HgMg2S3 [P3m1, no. 156] / RPA@r2SCAN / formation energy -1.26 eV/atom
C4H6N2S2Ge [Pmmn] / LDA (remark: doubtful: it includes the strain energy of another functional's geometry) / formation energy -0.06 eV/atom
TiRhCoGe [R3m, no. 160] / PET-OMat-S (machine-learned potential) / formation energy -0.57 eV/atom
Y2Cu2S5 [P42/m, no. 84] / r2SCAN / formation energy -1.33 eV/atom
Pb3Cd2S3Te2 [R3m, no. 160] / HSE06 / formation energy -0.48 eV/atom
Hf2ZnO [Cmcm, no. 63] / HSE06 / formation energy -1.22 eV/atom
BaHSI [P63mc, no. 186] / PBEsol+D3(BJ) (remark: doubtful: it includes the strain energy of another functional's geometry) / formation energy -1.48 eV/atom
Sr3Pb2O7 [Cmcm, no. 63] / SevenNet-0 (machine-learned potential) / formation energy -1.93 eV/atom
HfVSe3Te [Pm, no. 6], FM / rev-vdW-DF2 / formation energy -0.87 eV/atom
Na5H4F [R-3m, no. 166] / AM05 (remark: doubtful: it includes the strain energy of another functional's geometry) / formation energy -0.65 eV/atom
LaYMn2Al6 [Fm-3m] / mBEEF / formation energy -0.23 eV/atom
Zn6STe5 [C2/m, no. 12] / r2SCAN (remark: doubtful: it includes the strain energy of another functional's geometry) / formation energy -0.27 eV/atom
C26H8I2F14N2O4 [P-1, no. 2] / r2SCAN+D4 (remark: doubtful: it includes the strain energy of another functional's geometry) / formation energy -0.71 eV/atom
GdYAs2 [R-3m] / PET-OMat-S (machine-learned potential) / formation energy -1.55 eV/atom
Ba2CdPBi [Cmc21, no. 36] / SCAN+rVV10 (remark: doubtful: it includes the strain energy of another functional's geometry) / formation energy -0.95 eV/atom
LuZrN2 [P4/mmm, no. 123] / LDA / formation energy -2.20 eV/atom